DFT results

Experiment gives O2Si (amorphous) an electron mass of 0.5 m_e (film, tunnelling effective mass, thermally grown thin oxide, Fowler-Nordheim tunnelling). According to DFT-LDA, O2Si (P6322) (under uniaxial strain of -0.8% in the [11-20] direction) has a me* of 0.58 m0.

At the PBEsol+D3 level, AlO8RbSe2 (P-3m1) (external pressure of 8 GPa) shows a me* of 0.49 m0.

At the PBEsol+D3(BJ) level, C5H3I2N (Fmm2) (external pressure of 1 GPa) shows a me* of 0.72 m0.

Experiment gives unstrained WO3 (P21/c) an electron mass of 0.9 m_e (298 K, approximate value). According to HSE, WO3 (P4/nmm) (+6.75% shear strain between [100] and [001]) (remark: doubtful) has a me* of 0.28 m0.

According to GFN1-xTB (tight binding), C3GeSi2 (Cm) ((100) in-plane biaxial strain of -1.6%) has a me* of 0.71 m0.

According to HLE17, As2S2Se (R3m) (+1% (0001) biaxial strain, out-of-plane dimension fixed) has a me* of 0.22 m0.

According to GGA-PBEsol, CF-type Al2CaO4 (external pressure of 16 GPa) has a me* of 0.79 m0.

At the r²SCAN level, CsO3RbSn2 (R-3m) (+1.2% [1-100]/[0001] shear strain) shows a me* of 0.32 m0.

According to GGA-PBEsol, Ge3S2Sn2Te3 (R3m) (remark: doubtful: the gap is so narrow that the bands may be inverted) has a me* of 0.31 m0.

According to r²SCAN, B2InO6Tl (R-3) ((11-20) in-plane biaxial strain of -1%) has a me* of 0.47 m0.

At the BEEF-vdW level, H4Rb2Zn (I4/mmm) shows a me* of 0.38 m0.

According to GGA-PBEsol, LiAgCuTaTe4 (P222) has a me* of 0.92 m0.

At the mBJ level, O8Sr3V2 (R-3m) shows a me* of 2.93 m0.

At the HSE level, MnSe2Te2Zn3 (Cmm2) (remark: not the ground state) shows a me* of 0.17 m0.

According to r2SCAN+D3(BJ), C8H7ClO2Ru (P-1) (+3% biaxial strain in the (001) plane, other dimensions held) has a me* of 2.94 m0.

According to DFT-LDA, C2N2S2Se (Pnma) has a me* of 0.70 m0.

At the HSEsol level, GaRbTe2 (Ama2) shows a me* of 0.70 m0.

At the GGA-PBEsol level, Li3AgI4 (Pc) shows a me* of 0.31 m0.

According to GGA-PBEsol, CaF6LiLu (P3) (under uniaxial strain of -0.8% in the [1-100] direction) (remark: doubtful: the differences between the cells may be largely numerical noise or rounding) has a me* of 0.55 m0.

According to mBEEF, elpasolite Cl6Cs2NaSc ((001) in-plane biaxial strain of +2%) (remark: doubtful: the result may have an error that comes from the set-up or the analysis) has a me* of 4.27 m0.

At the HSE level, C4H12Cl2CoN20 (P4nc) (external pressure of 4 GPa) (remark: doubtful) shows a me* of 2.97 m0.

According to r²SCAN, O16SeSr2TeV4 (C2/m) (external pressure of 1.5 GPa) has a me* of 1.14 m0.

According to DFT-LDA, Pb2Mg2SSe3 (P4mm) (+1.5% biaxial strain in the (110) plane) (remark: doubtful) has a me* of 0.25 m0.

At the GGA-PBEsol level, anosovite-type N5Ta3 (under uniaxial strain of +3% in the [001] direction) shows a me* of 0.37 m0.

At the rev-vdW-DF2 level, SrBi2O4 (C2/m) (-2% biaxial strain in the (100) plane) shows a me* of 0.51 m0.

At the HSE level, As2Be (C2/c) shows a me* of 0.38 m0.

According to GGA-PBEsol, Pb6SSe2Te3 (C2/m) (remark: doubtful) has a me* of 0.12 m0.

At the DFT-LDA level, BaHf2O6Sr (I-42m) shows a me* of 0.65 m0.

According to HSE, AsB2Sb (Cm) (remark: doubtful) has a me* of 0.29 m0.

At the MS2 level, Hf2MgO5 (Cmcm) (remark: doubtful) shows a me* of 0.48 m0.

At the r²SCAN level, Ga5Al3Se7S (P3m1) (at 2 GPa) shows a me* of 0.59 m0.

At the HSE06+D3 level, C26H8Br2F14N2O4 (P-1) (external pressure of 1 GPa) (remark: doubtful) shows a me* of 2.11 m0.